Computed values

When the ligand transfer F* + HCOOH → HCOO* + HF, which hands HCOO to a top Si atom (originally bonded to 3 O and 1 F) on amorphous SiO$_2$ surface with an F coverage of 4.1 nm⁻² (cell area 1.45 nm²) is calculated with r2SCAN+rVV10 (remark: one patch of a glass that a learned potential made; the surface is metastable, as it has a lower form), the new O–Si bond length in the product is 1.66 Å.